DFT results

[GGA-PBEsol] BaSrTiSnO₆ (No. 82) (remark: doubtful): hole effective mass m_h* harmonically averaged over directions = 1.196 m0
[GGA-PBEsol] Tl₃Cl₂I (No. 187): hole effective mass m_h* harmonically averaged over directions = 0.412 m0